DFT results

Crystal  System  Theory  Remark  Result
gaseous AlCpH2  name: (cyclopentadienyl)dihydridoaluminium  binary-encounter-Bethe (BEB) theory on Hartree-Fock orbitals with an ωB97M-V threshold  not checked against measurements  electron collisional ionisation rate coefficient in a Maxwellian plasma with kT_e = 2 eV 6e-16 m³/s; electron collisional ionisation rate coefficient in a Maxwellian plasma with kT_e = 3 eV 4e-15 m³/s; electron collisional ionisation rate coefficient in a Maxwellian plasma with kT_e = 5 eV 2.3e-14 m³/s; electron collisional ionisation rate coefficient in a Maxwellian plasma with kT_e = 10 eV 1.1e-13 m³/s
gas-phase reaction YCl3(NCMe) → YCl3 + MeCN  NCMe: acetonitrile  r2SCAN-D4//PBE0-D3(BJ)  not checked against measurements  bond dissociation enthalpy at 298 K 127.9 kJ/mol